Computed values

## Mg2Ge2Se3Te3 (space group Cm), +1% biaxial strain in the (001) plane
rev-vdW-DF2 results
mean atomic volume: 26.9 Å^3/atom